Crystal & Symmetry & System & Method & Remark & Result \\
\hline
orthorhombic Pd$_{2}$Ga & Pnma & r2SCAN structure, axes b < a < c & LAK + Boltzmann transport with a constant relaxation time & the same calculation in r2SCAN missed its lab check on Hall coefficients for a constant mean free path & ordinary low-field Hall coefficient R$_{H}$ for B ∥ a at 295 K (negative for electrons) 1.78 ×10⁻¹⁰ m³/C; ordinary R$_{H}$ (B ∥ b, B → 0, 295 K) 0.122 ×10⁻¹⁰ m³/C; normal Hall coefficient at 295 K in a weak magnetic field parallel to c (negative for n-type conduction) 2.31 ×10⁻¹⁰ m³/C; ordinary Hall effect (OHE) coefficient averaged over orientations at 295 K (weak field, negative for electrons) 1.40 ×10⁻¹⁰ m³/C \\
dissociation of [V(H$_{2}$O)$_{6}$]³⁺ into [V(OH)(H$_{2}$O)$_{5}$]²⁺ and H⁺ in water & - & - & LC-ωPBE-D3(BJ)/SMD//B3LYP-D4 with no outer waters and a literature proton hydration energy & the same calculation in ωB97M-V/SMD missed its lab check; the method's mean absolute error on like measurements is 4.1 log units & ionisation constant pKa at 25 °C -5.0 \\
amorphous In-Ga-Zn-O (In:Ga:Zn = 1:1:2) & - & Ga atom (neighbours O at 1.81, 1.83 and 1.84 Å; H at 1.65 Å; nearest metal Zn at 2.91 Å; 1.65 Å from the defect) at an O vacancy holding one H (charge -1; as H on metal; the missing O was bonded to 1 In, 1 Ga and 2 Zn; nearest metals Zn at 2.0 Å, Ga at 2.0 Å, In at 2.1 Å, Zn at 2.3 Å and Zn at 3.4 Å) & LAK ΔSCF on r²SCAN geometries & not checked against measurements; a learned potential made the glass; it may ionize in a larger cell; metals trap two of the electrons, and in HSE06 such forms are almost never as stable as charge +1; without the cell's charged background, about 0.2 eV higher per unit of positive charge & Ga 2p XPS binding energy shift vs. the mean over Ga atoms in the defect-free film -0.20 eV \\
gas-phase reaction e + AuO → Au⁺ + O + 2e & - & - & ωB97M-V//ωB97X-D3(BJ) & not checked against measurements; includes a large, rough spin-orbit shift & thermodynamic threshold (T = 0 K) 11.06 eV \\